Simulation summary

LuY₃Ag₂ in P4/mmm, No. 123 by AM05 => V/N 25.3 Å^3/atom
spinel zinc gallium oxide by HSE03 => calculated VBM–CBM gap 4.14 eV